Within r2SCAN, BCo5NiSc2 [I4mm, no. 107] is found to have a magnetic moment per atom of 0.42 μB per atom.